DFT results

zinc oxide, Sn-for-Zn substitution, 1E20 defects/cc, defect charge +2, free-carrier scattering off by HSE06 (partly with r2SCAN force constants) + T-matrix and Boltzmann transport (remark: the same calculation in r2SCAN missed its lab check on dopants that give free carriers; the change in the bonds probably reaches beyond the atoms calculated; the longest shear waves are probably too slow) => mode-averaged phonon scattering rate at 0.5 THz due solely to defect-induced mass disorder 0.0075 ns⁻¹, mode-averaged phonon scattering rate at 1 THz due solely to defect-induced mass disorder 0.13 ns⁻¹
pseudomorphic Pt on bare TaC(100) by RPBE (remark: the same calculation in r2SCAN+rVV10 missed its lab check on wetting) => layer 1 addition energy per atom, relative to the equilibrium bulk metal (negative: wets) 0.41 eV, ΔE per atom for adding monolayer 2 from unstrained bulk metal 0.06 eV, ΔE per atom for adding monolayer 3 from unstrained bulk metal 0.17 eV, Δγ for the first monolayer, bulk-metal reference 0.66 J m⁻², energy released per atom on forming the first monolayer from free gas-phase atoms (positive if exothermic) 4.42 eV
baddeleyite-type hafnium oxide, complex of a Mg-for-Hf substitution and an O-site vacancy, charge +1, spin 1/2, on the O site with 3 Hf at a mean 2.08 Å, about C1 symmetry, nucleus: Hf with 7 O at 2.04 to 2.26 Å, 4.62 Å from the atom with the most spin by DD-PBE0 on HSE06 geometries (remark: this charge is never the stable one) => Voronoi spin population of the atom 0.002 electrons
Hf(MeCp)2Me(OMe) adsorbed on Si(100)-(2×1), with one Cl on each dimer atom, non-dissociative adsorption, θ = 0.42 nm⁻² by r2SCAN+rVV10 (remark: at best metastable, as a reacted form is lower in r2SCAN+rVV10) => Bader net charge on the adsorbed molecule or its fragments 0.02 e, ΔE_vac on adsorption -0.19 eV